Calculated properties

When La2Pd4ZnAl3 (P-4m2) is calculated with r2SCAN, the plasma energy ħω_p is 4.02 eV, the root-mean-square Fermi velocity is 4.12 ×10⁵ m/s, the ρλ is 13.8 ×10⁻¹⁶ Ω m², the ħω_p,min is 2.67 eV, the ω_p,max is 4.54 eV and the ρλ product along the best axis is 10.6 ×10⁻¹⁶ Ω m².
When orthorhombic CoO2 (Pnnm) is calculated with r2SCAN+U, the average Bader volume per Co atom is 6.7 Å3 and the average Bader volume per O atom is 9.2 Å3.